Computed values

crystal & case & functional & remark & BE(Co 2p3/2) relative to the Fermi edge with single-line experimental calibration [eV] \\
\hline
bare Co(0001) surface & surface Co atom (bonded to 9 Co, and to Zn of the adsorbate; level with the adsorbate-free surface's top heavy atom; one of 3 alike) beside the adsorbed product of the step ZnEt2 → ZnEt* + Et*, θ = 1.19 nm⁻² & PBEsol ΔSCF on r2SCAN+rVV10 geometries & its lab check passed, but had no case like this; its calibration, in a metal, may not carry over; the product may have lower forms; about the mean of a spin-split line & 778.22 \\